First-principles data

Si0.5Ge0.5(100)-(2×1), with one Cl on each dimer atom, after adsorbing 1.6 O per nm², removal of one surface atom as SiO(g), 1.23 nm² cell
functional: RPBE//r²SCAN+rVV10
remark: not checked against measurements; a rebuilt layer, which a real surface needn't reach; an upper bound; one random arrangement of the alloy
lowest-energy removal cost among the sites examined, any ligands taken off the surface: 3.47 eV

N-adsorbed Ir(111) (θ = 5.2 N/nm², initially adsorbate-free surface), removal of one surface atom as Ir(g), 0.76 nm² cell
functional: rev-vdW-DF2//r²SCAN+rVV10
remark: not checked against measurements; an upper bound
lowest-energy removal cost among the sites examined, any ligands taken off the surface: 8.94 eV